DFT results

According to ωB97X-D3(BJ), the gas-phase ligand exchange RuH2Cl2 + AlH3 → RuH3Cl + AlH2Cl (remark: a species has a lower, rearranged form; a species is a high-lying singlet, not what would really form) has a length of the newly formed Ru–H bond in the first product of 1.52 angstrom, a first-product Mayer bond order for the newly created Ru–H bond of 0.82 and a Hirshfeld charge of Ru in the first product of 0.36 e.